First-principles data

Calculations on zirconium tetraiodide [P-43m] ((001) biaxial strain, ε = -1%) with mBJ (remark: doubtful) yield an orientationally averaged effective hole mass (harmonic average) of 1.430 m_0.

Calculations on disilicon dinitride oxide [Cmc2_1] ([100] axis strained by +2.4%, remaining dimensions unchanged) with PBE yield an orientationally averaged effective hole mass (harmonic average) of 1.900 m_0.

Calculations on cubic perovskite BTO (at p = 2 GPa) with LDA (remark: doubtful) yield an orientationally averaged effective hole mass (harmonic average) of 1.077 m_0.

Calculations on NbScBa2O6 [P4/mmm] ([110] axis strained by +3%, remaining dimensions unchanged) with PBEsol (remark: doubtful) yield an orientationally averaged effective hole mass (harmonic average) of 1.636 m_0.